Formula & Space group & Case & Method & Computed band gap [eV] & experiment \\
\hline
ilmenite CdSnO3 & R-3 & +1.5% uniaxial strain along [11-20], other dimensions held & HSE06 hybrid DFT & 2.72 & unstrained CdSnO3 (ilmenite, R-3): band gap = 3.07 eV \\
Au5Tl & Cmmm & - & WC+SOC & 0.00 & - \\
CaSrF2 & C2/m & - & optB88-vdW & 0.00 & - \\
CaNiSi3 & I4mm & - & HSE06 hybrid DFT & 0.00 & - \\
RuPdAl2 & P4/mmm & - & vdW-DF3-opt2 & 0.00 & - \\
LiBTiO4 & I-4 & - & HSE06 hybrid DFT & 5.64 & - \\
Ca2AgSi & Fm-3m & - & r2SCAN meta-GGA & 0.00 & - \\
Cu4SnGeS6 & Cm & (100)-plane biaxial strain: +1% & HSEsol & 0.52 & - \\
BeMgCd2Te4 & P-42m & (001)-plane biaxial strain: -0.8% & TASK & 2.83 & - \\
WV2Si6 & C222 & - & HSE06 hybrid DFT & 0.00 & - \\
FeCu4S4 & I-42m & under 1.5 GPa & DFT (PBEsol) & 0.00 & - \\
WCoPt & Imm2 & - & HSE06 hybrid DFT & 0.00 & - \\
In2GaAsBi2 & Imm2 & - & r2SCAN meta-GGA & 0.00 & - \\
Na2HOCl & P4mm & - & evGW0@r2SCAN & 7.78 & - \\
Sr4Rh4PbSi3 & I4mm & - & r2SCAN meta-GGA & 0.00 & - \\
Ba2CuO3 & Immm & - & HSE03 & 0.00 & - \\